Simulation summary

compound  symmetry  system  theory  remark  surface energy [J/m2]  experiment
zirconia (ZrO₂)  P4₂/nmc  (100) surface plane, 5.4 Å slab  MACE-MPA-0+D3(BJ) (machine-learned potential)  -  1.85  ZrO2 (tetragonal, P42/nmc): mean surface energy 0.9 J/m² (nanostructure, surface enthalpy, nanocrystalline samples, area from XRD crystallite size, oxide melt solution calorimetry)
Zr₂BC  R-3m  (10-10) surface plane, 5.8 Å slab  PBE  -  3.10  -
wurtzite CdSe  P63mc  (10-10) surface, 7.5 Å film  PBEsol  -  0.29  -
CdSnPBi  R3m  (11-20) surface plane, 6.7 Å slab  PET-MAD-S 1.6 (machine-learned potential)  -  0.51  -
wurtzite gallium antimonide  -  (11-20) surface plane, 8.6 Å slab  PBE+D3(BJ)  doubtful: it includes the strain energy of another functional's geometry  0.61  -
ordered ZnS₀.₅Se₀.₅  P3m1  (11-20) surface plane, 7.9 Å slab  PBEsol+D3(BJ)  doubtful: it includes the strain energy of another functional's geometry  0.72  -
C49 TiSi2  Cmcm  (001) surface, 5.4 Å film  LDA  doubtful: it includes the strain energy of another functional's geometry  2.08  -
α-quartz GeO2  P3221  (0001) surface, 9.5 Å film  SevenNet-0+D3(BJ) (machine-learned potential)  -  0.90  -